{"formula": "4H-SiC", "sg": "P63mc", "case": "Si on C's site next to Ti on Si's site, 4H polytype, charge +3, spin 1/2, on the quasi-cubic site of C and the quasi-cubic site of Si, about Cs symmetry, nucleus: Si with 4 C at 1.85 to 1.92 Å, 2.81 Å from the atom with the most spin, mean of 2 alike", "xc": "r²SCAN on HSE06 geometries", "remark": "the ground state is unsure", "spin-up minus spin-down electron count in the atom's Voronoi cell [electrons]": 0.002}
{"formula": "Si (silicon)", "case": "B substitutional complexed with a Te substitutional (B_{Si}–Te_{Si}), charge 0, spin 1/2, about Cs symmetry, nucleus: Si with 4 Si at 2.36 Å, 4.5 Å from the atom with the most spin", "xc": "PBEsol on HSE06 geometries", "remark": "the cell is far too small for this state; sensitive to the k-mesh", "spin-up minus spin-down electron count in the atom's Voronoi cell [electrons]": 0.003}
{"formula": "ordered Hf0.5Zr0.5O2", "sg": "Pc, no. 7", "case": "Ga substituting for Hf complexed with La substituting for Zr (Ga_{Hf}–La_{Zr}), polar orthorhombic phase, Hf and Zr in alternate (001) planes, charge -1, spin 1/2, about C1 symmetry, nucleus: La with 8 O at 2.32 to 2.78 Å, part of the defect, 4.43 Å from the atom with the most spin", "xc": "DFT-HSE06", "remark": "this charge is never the stable one", "spin-up minus spin-down electron count in the atom's Voronoi cell [electrons]": 0.016, "local s-channel spin population (PAW-sphere projection) [electrons]": 0.002, "PAW-sphere p spin population of the atom [electrons]": 0.009, "integrated d spin density inside the atomic PAW sphere [electrons]": 0.003, "f-projected spin magnetization within the atom's PAW sphere [electrons]": 0.002}
{"formula": "cubic yttrium oxide", "case": "Ti substituting for Y (Ti_{Y}), charge +2, spin 1/2, on the Y site with 6 O at a mean 2.28 Å, about C1 symmetry, nucleus: Ti with 5 O at 1.85 to 2.13 Å, part of the defect, 2.93 Å from the atom with the most spin", "xc": "PBEsol on HSE06 geometries", "spin-up minus spin-down electron count in the atom's Voronoi cell [electrons]": -0.013}
{"formula": "monoclinic hafnium oxide", "case": "La substituting for Hf complexed with interstitial Cu (La_{Hf}–Cu_{i}), charge -1, spin 1/2, about C1 symmetry, nucleus: Hf with 7 O at 2.08 to 2.25 Å and 1 Cu at 2.59 Å, 2.59 Å from the atom with the most spin", "xc": "PBEsol on HSE06 geometries", "remark": "this charge is never the stable one", "spin-up minus spin-down electron count in the atom's Voronoi cell [electrons]": 0.110}
{"formula": "A-type lanthanum oxide", "case": "Zn substituting for La (Zn_{La}), charge 0, spin 1/2, about Cs symmetry, nucleus: La with 7 O at 2.31 to 2.70 Å, 2.7 Å from the atom with the most spin", "xc": "DFT-HSE06", "remark": "a lower, rearranged state exists", "spin-up minus spin-down electron count in the atom's Voronoi cell [electrons]": 0.011, "local s-channel spin population (PAW-sphere projection) [electrons]": 0.001, "PAW-sphere p spin population of the atom [electrons]": 0.009, "integrated d spin density inside the atomic PAW sphere [electrons]": -0.002, "f-projected spin magnetization within the atom's PAW sphere [electrons]": 0.003}
{"formula": "HfSiO4", "sg": "I41/amd", "case": "N on O's site next to N on O's site, charge -1, spin 1/2, about C1 symmetry, nucleus: Hf with 2 N at 2.03 to 2.24 Å and 6 O at 2.15 to 2.36 Å, 2.24 Å from the atom with the most spin", "xc": "DFT-HSE06", "remark": "this charge is never the stable one", "spin-up minus spin-down electron count in the atom's Voronoi cell [electrons]": -0.020, "local s-channel spin population (PAW-sphere projection) [electrons]": -0.001, "PAW-sphere p spin population of the atom [electrons]": -0.001, "integrated d spin density inside the atomic PAW sphere [electrons]": -0.020}